indium(III) bromide (space group C2/m, monoclinic), sheet, 3 layers | DFT (r2SCAN) | electron affinity: 4.29 eV
lead(IV) oxide (space group C2/m, monoclinic), (110) facet, 8.8 Å film | DFT (r2SCAN) | electron affinity: 6.46 eV